First-principles data

Compound & Symmetry & Case & Theory & Result \\
\hline
ZrW$_4$O$_{12}$ & I4/mmm & - & r2SCAN+U & calculated minimum vertical gap between the valence and conduction bands 0.52 eV; calculated fundamental gap including spin–orbit effects 0.23 eV \\
WMo3S8 & P-6m2 & neutral W vacancy, W-rich & r2SCAN+rVV10 & E$_{form}$ 6.82 eV \\
Cu$_2$SiSeS$_2$ & Imm2 & V$_{Cu}$ defect, under the most favorable growth conditions for the defect & r2SCAN with HSE06 band edges & formation energy in the 0 charge state with the Fermi level at the valence band maximum 0.83 eV; formation energy in the -1 charge state with the Fermi level at the valence band maximum 0.89 eV \\
InGaZnO$_4$ & P2/m & Zn$_{Ga}$–Al$_{Ga}$ pair, ordered alloy & PBE0 & E$_{bind}$ (> 0 is attractive) for (Al$_{Ga}$-Zn$_{Ga}$)$^{0}$ from Al$_{Ga}^{0}$ + Zn$_{Ga}^{0}$ 0.12 eV; E$_{bind}$ (> 0 is attractive) for (Al$_{Ga}$-Zn$_{Ga}$)$^{-1}$ from Al$_{Ga}^{0}$ + Zn$_{Ga}^{-1}$ 0.04 eV \\